First-principles data

## SiO2 film on (11-20)-oriented 4H-SiC, O atom (bonded to 2 Si at 1.56 to 1.65 Å with an angle of 172°; 4.4 Å from the defect's centre; 4.6 Å into the amorphous SiO2 from the interface) at an O vacancy (charge -2; 2.0 Å into the amorphous SiO2 from the interface) in a stack
PBEsol ΔSCF on HSE06 geometries results
remark: atoms' shifts narrowly missed their lab check; one small model of the interface; its carriers may lie in a trap of the stack's own; the defect has rebonded away from its first site; not converged with the cell's size
O 1s core-level shift relative to the same atom in the defect-free structure: -1.84 eV
O 1s core-level shift in the initial-state approximation, with respect to the same atom in the absence of the defect: -1.72 eV

## amorphous HfO2 on amorphous InGaZn4O7, O atom (bonded to 1 Ga at 1.88 Å, 2 Zn at 1.97 to 2.02 Å and 1 Hf at 2.30 Å; 2.6 Å from the defect's centre; 0.8 Å into the amorphous InGaZn4O7 from the interface) at an O vacancy with added F (charge +1; 1.8 Å into the amorphous HfO2 from the interface) in a stack
HSE06 ΔSCF results
remark: atoms' shifts narrowly missed their lab check; one small model of the interface
core-level shift (CLS) of O 1s from its mean binding energy inside the pristine (defect-free) amorphous InGaZn4O7: 0.62 eV

## amorphous mixed oxide of indium, gallium and zinc in the atomic proportions 3:1:1, O atom (neighbours Zn at 1.89 Å (which has 4 O), In at 2.19 Å (6 O), In at 2.21 Å (5 O), In at 2.27 Å (5 O); 3.0 Å from the defect) at an O vacancy (charge 0; the missing O was bonded to 3 In and 1 Zn; nearest metals In at 2.0 Å, In at 2.1 Å, Zn at 2.5 Å, In at 2.7 Å and Zn at 2.9 Å)
LAK ΔSCF on r²SCAN geometries results
remark: not checked against measurements; a learned potential made the glass; it may ionize in a larger cell
core-electron binding energy shift ΔCEBE of O 1s from the O mean in the defect-free film: -0.30 eV

## bare Cu(111), O atom (in CO; bonded to C) of the adsorbed product of the step CoCp(CO)2 → Co(C5H5)(CO)* + CO*, coverage 1.14 per nm²
PBEsol ΔSCF on r²SCAN+rVV10 geometries results
remark: not checked against measurements; not fully relaxed in its magnetic state; the product may have lower forms
EB(O 1s) plus adsorbate-free surface work function, minus EB of O bonded to C in gaseous CoCp(CO)2: -2.68 eV

## amorphous mixed oxide of indium, gallium and zinc in the atomic proportions 2:1:3, O atom (neighbours In at 2.06 Å (which has 6 O), In at 2.09 Å (6 O), In at 2.16 Å (6 O); 3.84 Å from the defect) at an O vacancy holding one H (charge -1; as H on metal; the missing O was bonded to 1 In and 3 Zn; nearest metals In at 1.6 Å, Zn at 2.0 Å, Zn at 2.0 Å, Zn at 2.2 Å and Zn at 3.1 Å)
HSE06 ΔSCF on r²SCAN geometries results
remark: not checked against measurements; a learned potential made the glass; it may ionize in a larger cell; metals trap two of the electrons, and in HSE06 such forms are almost never as stable as charge +1; without the cell's charged background, about 0.2 eV higher per unit of positive charge
core-electron binding energy shift ΔCEBE of O 1s from the O mean in the defect-free film: -0.97 eV

## amorphous In-Ga-Zn oxide (In:Ga:Zn = 1:2:1), O atom (neighbours Ga at 1.84 Å (which has 4 O), Zn at 2.00 Å (4 O), In at 2.07 Å (6 O)), defect-free, quenched sample 6
LAK ΔSCF on r²SCAN geometries results
remark: not checked against measurements; a learned potential made the glass
core-electron binding energy shift ΔCEBE of O 1s from the O mean in the defect-free film: -0.23 eV

## Si(001)–Si4O5N2 interface, O atom (bonded to 2 Si at 1.61 to 1.62 Å with an angle of 163°; 2.7 Å from the defect's centre; 0.6 Å into the amorphous Si4O5N2 from the interface) at a regular Si-Si bond with added O (charge 0; 0.9 Å into the Si from the interface) in a stack
HSE06 ΔSCF results
remark: atoms' shifts narrowly missed their lab check; one small model of the interface
O 1s core-level shift relative to the same atom in the defect-free structure: 0.04 eV

## β-Ga2O3 in C2/m, In on Ga's site next to Ti on Ga's site, charge +1, on the Ga site with 6 O at 1.94 to 2.07 Å, atom: O with 1 Ga at 1.87 Å, 1 Ti at 1.87 Å and 1 In at 2.16 Å, 1.9 Å from the defect
HSE06 ΔSCF on r²SCAN geometries results
remark: such values missed their lab check
O 1s core-level shift relative to the same site in the perfect crystal: 0.69 eV
O 1s core-level binding energy shift relative to the average over O sites in the perfect crystal: 0.46 eV